Task: estimate the DFT-LDA result for a sheet of tetradymite-type Sb2SeTe2 (R-3m) (2 layers).
Answer: electron affinity 4.6 eV